Simulation summary

| Compound | Symmetry | Theory | Result |
|---|---|---|---|
| V3Cr7W2 | Immm | SevenNet-0 (machine-learned potential) | formation enthalpy -0.16 eV per atom |
| Zr2PdP3 | P-4m2 | PET-MAD-S 1.6 (machine-learned potential) | cell volume per atom 17.5 Å³ per atom |